Simulation summary

Q: What does r2SCAN+rVV10 give for a substrate-free HfO2 film with a thickness of 6 cation layers, cut parallel to the (001) plane of the polar Pca21 crystal (polar c direction, ε∥ = +3% (biaxial), both faces bare, their signs taken from the polarization as cut) (remark: not checked against measurements; the film left that phase as it relaxed, and what it became depends on the search)?
A: The surface excess stress per side of the slab, parallel to the 5.17 Å cell axis (negative if compressive) is -8.14 N/m, the half the slab's total excess 2D stress perpendicular to the 5.17 Å lattice vector (tensile positive) is -3.88 N/m and the magnitude of the shear component of the excess stress per face along the 5.17 Å axis is 0.01 N/m.